First-principles data

C2F4 leaving F3Si-CF2CF3 by CCSD(T) (Psi4, jul-cc-pV(D+d)Z) => energy barrier 1.952 eV
F(HO)2Si–OSiH3 + 2 HF by CCSD(T) at the basis limit => energy barrier 0.136 eV, energy of reaction (Δ_rE) -0.132 eV